Calculated properties

rev-vdW-DF2//r2SCAN+rVV10 predicts that the reaction GeH3C4H9(g) → GeH2C4H9* + H* (dissociative adsorption) at neighbouring atoms of two dimers in one row (bare Si and bare Si) on clean Si(001)-2×1 (2.36 nm² cell) (remark: not checked against measurements; a state with two lone dangling bonds may have a lower, spin-polarized form) has an E(product) − E(separated reactants) of -2.07 eV.